Calculated properties

Task: estimate the r2SCAN+rVV10 result for the reaction O-SiH2(NHtBu)* + H2O → O-SiH2(OH)* + tBuNH2 (co-reactant's ligand exchange; following O-H* + SiH2(NHtBu)2 → O-SiH2(NHtBu)* + tBuNH2; the grafted Si is bonded to one O of the surface) on α-cristobalite SiO2(101) surface with a single-silanol density of 4.9 nm⁻² (1.63 nm² cell) (remark: the saddle covers only part of the step).
Answer: ZPE shift of the forward reaction barrier, from the adsorbed state 0.00 eV and zero-point vibrational contribution to the energy of the activated complex, relative to the separated reactants 0.10 eV